Computed values

At the DFT-LDA level, polar orthorhombic (Pca21) ZrO2 with Sr on 3.12% of the cation sites and compensating vacancies on 1.56% of the O sites (stress-free, one quasi-random Zr31SrO63 cell, uniform polarization reversal with oxygen crossing the cation planes, through Pbcm) (remark: not checked against measurements) shows a polarisation switching barrier of 130.2 meV per formula unit, an energy of the switched state referenced to the as-built state, dopants staying on the same sites of -0.1 meV per formula unit and a spontaneous polarization Ps (half the switched charge along c) of 64.6 μC cm⁻².

According to DFT (PBEsol), polar Pca2₁ HfO2 containing Ba on 3.12% of cation sites together with compensating O-site vacancies on 1.56% of O sites (biaxially strained (-1%) (001) film, single Hf31BaO63 SQS, coherent polarization reversal, O-crossing path through Pbcm (cation planes traversed)) (remark: not checked against measurements) has a polarisation switching barrier of 151.6 meV per formula unit, an energy of the switched state referenced to the as-built state, dopants staying on the same sites of -0.1 meV per formula unit and a spontaneous polarization Ps (half the switched charge along c) of 64.1 μC cm⁻².

According to r²SCAN+rVV10, polar Pca2₁ ZrO2 containing Ca on 3.12% of cation sites together with compensating O-site vacancies on 1.56% of O sites (biaxially strained (+1%) (111) film, single Zr31CaO63 SQS, coherent polarization reversal, O-crossing path through Pbcm (cation planes traversed)) (remark: not checked against measurements) has a polarisation switching barrier of 137.7 meV per formula unit, an energy of the switched state referenced to the as-built state, dopants staying on the same sites of -0.4 meV per formula unit, a spontaneous polarization Ps (half the switched charge along c) of 66.9 μC cm⁻² and a spontaneous polarization along the film normal of 38.5 μC cm⁻².

At the r2SCAN meta-GGA level, w-Ga0.75Sc0.25N:Gd with Gd at 8.33% of cation sites (zero stress, single Ga32Sc12Gd4N48 SQS, homogeneous polarization switching via the nonpolar h-BN-like phase) (remark: not checked against measurements) shows a polarisation switching barrier of 239.7 meV per formula unit and an energy of the switched state referenced to the as-built state, dopants staying on the same sites of 8.8 meV per formula unit.

According to DFT-LDA, wurtzite AlN with Mg on 8.33% of the cation sites and O on 8.33% of the anion sites (stress-free, one quasi-random Al44Mg4N44O4 cell, uniform polarization reversal through the layered hexagonal structure) (remark: not checked against measurements) has a polarisation switching barrier of 155.0 meV per formula unit and an energy of the switched state referenced to the as-built state, dopants staying on the same sites of 0.7 meV per formula unit.

According to DFT (PBEsol), wz-GaN:Zn,Nb with 25% Zn and 12.5% Nb as percentages of all cation sites (zero stress, single Ga30Zn12Nb6N48 SQS, homogeneous polarization switching via the nonpolar h-BN-like phase) (remark: not checked against measurements) has a polarisation switching barrier of 259.3 meV per formula unit, an energy of the switched state referenced to the as-built state, dopants staying on the same sites of -2.8 meV per formula unit and a spontaneous polarization Ps (half the switched charge along c) of 128.5 μC cm⁻².

According to DFT (PBEsol), polar orthorhombic (Pca21) HfO2 ((101) film at +2% biaxial strain, uniform polarization reversal with the polar and spacer layers swapping roles) (remark: not checked against measurements; another path to the same state is lower) has a polarisation switching barrier of 74.5 meV per formula unit.

At the DFT (PBEsol) level, ZrO2 (Pca2₁) doped with Ce at 3.12% of the cation sublattice (fully relaxed, one Zr31CeO64 SQS, uniform shift-across (SA) switching path through Pbcm, O passing through the cation planes) (remark: not checked against measurements) shows a polarisation switching barrier of 134.4 meV per formula unit, an energy of the switched state referenced to the as-built state, dopants staying on the same sites of -0.1 meV per formula unit and a spontaneous polarization Ps (half the switched charge along c) of 67.2 μC cm⁻².

At the HSE06 on r²SCAN+rVV10 geometries level, polar Pca2₁ ZrO2 containing Cr on 12.5% of cation sites together with compensating O-site vacancies on 3.12% of O sites (mechanically free, single SQS configuration Zr28Cr4O62, uniform polarization flip, spacer layers turn polar and polar layers turn into spacers) (remark: not checked against measurements) shows a polarisation switching barrier of 75.3 meV per formula unit.

According to DFT (PBEsol), HfO2 (Pca2₁) doped with Ce at 6.25% of the cation sublattice ((111)-oriented film at -2% biaxial strain, single Hf30Ce2O64 special quasirandom structure, lowest unconstrained polarization-switching path found for 32 formula units) (remark: not checked against measurements) has a polarisation switching barrier of 32.0 meV per formula unit.

According to DFT-LDA, polar orthorhombic (Pca21) Hf0.5Zr0.5O2 with Sn on 6.25% of the cation sites and uncompensated vacancies on 3.12% of the O sites (stress-free, one quasi-random Hf15Zr15Sn2O62 cell, uniform polarization reversal through the tetragonal structure) (remark: not checked against measurements; the tetragonal structure is distorted) has a polarisation switching barrier of 63.1 meV per formula unit, an energy of the switched state referenced to the as-built state, dopants staying on the same sites of 58.4 meV per formula unit and a spontaneous polarization Ps (half the switched charge along c) of 47.2 μC cm⁻².

At the HSE06 on r²SCAN+rVV10 geometries level, polar orthorhombic (Pca21) HfO2 with Al on 3.12% of the cation sites, Sc on 3.12% of the cation sites and compensating vacancies on 1.56% of the O sites (stress-free, one quasi-random Hf30AlScO63 cell, lowest unconstrained path found for polarization reversal in 32 formula units) (remark: not checked against measurements) shows a polarisation switching barrier of 66.3 meV per formula unit.

According to r²SCAN+rVV10, hafnium-doped wurtzite Al0.75Sc0.25N (6.25% of the cation sites) with 2.08% compensating cation vacancies (unstressed, one Al32Sc12Hf3N48 SQS, +P to −P along the lowest unconstrained path located, 48 f.u. switched) (remark: not checked against measurements) has a polarisation switching barrier of 52.9 meV per formula unit.

According to r²SCAN+rVV10, polar orthorhombic (Pca21) ZrO2 with Y on 6.25% of the cation sites and compensating vacancies on 1.56% of the O sites ((001) film at -2% biaxial strain, one quasi-random Zr30Y2O63 cell, uniform polarization reversal with oxygen crossing the cation planes, through Pbcm) (remark: not checked against measurements) has a polarisation switching barrier of 120.0 meV per formula unit, an energy of the switched state referenced to the as-built state, dopants staying on the same sites of 2.0 meV per formula unit and a spontaneous polarization Ps (half the switched charge along c) of 65.6 μC cm⁻².

At the HSE06 on r²SCAN+rVV10 geometries level, w-GaN:B with B at 8.33% of cation sites ((0001)-oriented film at +3% epitaxial strain, biaxial, one Ga44B4N48 special quasirandom structure, uniform switching through the hexagonal layered (h-BN-type) phase) (remark: not checked against measurements) shows a polarisation switching barrier of 386.5 meV per formula unit.

According to DFT-LDA, polar Pca2₁ HfO2 containing Mg on 3.12% of cation sites together with compensating O-site vacancies on 1.56% of O sites (ε = -3% (biaxial), (111) film, Hf31MgO63 SQS supercell, uniform P reversal along the tetragonal-mediated path) (remark: not checked against measurements) has a polarisation switching barrier of 38.4 meV per formula unit, an energy of the switched state referenced to the as-built state, dopants staying on the same sites of 13.2 meV per formula unit and a spontaneous polarization Ps (half the switched charge along c) of 56.7 μC cm⁻².

At the DFT (PBEsol) level, ZrO2 (Pca2₁) doped with C at 6.25% of the cation sublattice (zero external stress, single Zr30C2O64 SQS cell, concerted ferroelectric switching via tetragonal geometry) (remark: not checked against measurements; the tetragonal structure is distorted) shows a polarisation switching barrier of 104.7 meV per formula unit, an energy of the switched state referenced to the as-built state, dopants staying on the same sites of -0.7 meV per formula unit and a spontaneous polarization Ps (half the switched charge along c) of 50.3 μC cm⁻².

According to DFT (PBEsol), ZrO2 (Pca2₁) doped with Sn at 3.12% of the cation sublattice (zero external stress, single Zr31SnO64 SQS cell, concerted ferroelectric switching via tetragonal geometry) (remark: not checked against measurements) has a polarisation switching barrier of 39.2 meV per formula unit, an energy of the switched state referenced to the as-built state, dopants staying on the same sites of 0.0 meV per formula unit and a spontaneous polarization Ps (half the switched charge along c) of 53.4 μC cm⁻².

According to r²SCAN+rVV10, polar orthorhombic (Pca2_1) Hf0.5Zr0.5O2, Gd on 6.25% of cation sites, Ti on 3.12% of cation sites, compensating O vacancies on 1.56% of O sites (unstressed, one Zr15Hf14Gd2TiO63 SQS, +P to −P along the lowest unconstrained path located, 32 f.u. switched) (remark: not checked against measurements) has a polarisation switching barrier of 24.1 meV per formula unit.

At the HSE06 on r²SCAN+rVV10 geometries level, cation-codoped polar orthorhombic Hf0.5Zr0.5O2 containing Gd (6.25% of cation sites) and Ta (6.25% of cation sites) (unstressed, one Hf14Zr14Gd2Ta2O64 SQS, +P to −P along the lowest unconstrained path located, 32 f.u. switched) (remark: not checked against measurements; its saddle is one of uniform reversal) shows a polarisation switching barrier of 41.4 meV per formula unit.

At the DFT (PBEsol) level, w-Al0.75Sc0.25N:Gd with Gd at 2.08% of cation sites (zero stress, single Al35Sc12GdN48 SQS, homogeneous polarization switching via the nonpolar h-BN-like phase) (remark: not checked against measurements) shows a polarisation switching barrier of 93.8 meV per formula unit and an energy of the switched state referenced to the as-built state, dopants staying on the same sites of 8.2 meV per formula unit.

At the r²SCAN+rVV10 level, polar orthorhombic (Pca21) Hf0.5Zr0.5O2 with Gd on 6.25% of the cation sites and compensating vacancies on 1.56% of the O sites ((111) film at 0% biaxial strain, one quasi-random Hf15Zr15Gd2O63 cell, uniform polarization reversal with the polar and spacer layers swapping roles) (remark: not checked against measurements) shows a polarisation switching barrier of 48.5 meV per formula unit, an energy of the switched state referenced to the as-built state, dopants staying on the same sites of 18.7 meV per formula unit, a spontaneous polarization Ps (half the switched charge along c) of 48.5 μC cm⁻² and a spontaneous polarization along the film normal of 28.2 μC cm⁻².

According to DFT-LDA, wurtzite AlN with Zn on 8.33% of the cation sites and O on 8.33% of the anion sites (stress-free, one quasi-random Al44Zn4N44O4 cell, lowest unconstrained path found for polarization reversal in 48 formula units) (remark: not checked against measurements) has a polarisation switching barrier of 90.8 meV per formula unit.

According to DFT (PBEsol), polar Pca2₁ Hf0.5Zr0.5O2 containing Y on 6.25% of cation sites together with compensating O-site vacancies on 1.56% of O sites ((111)-oriented film at +3% biaxial strain, single Hf15Zr15Y2O63 special quasirandom structure, lowest unconstrained polarization-switching path found for 32 formula units) (remark: not checked against measurements) has a polarisation switching barrier of 3.3 meV per formula unit.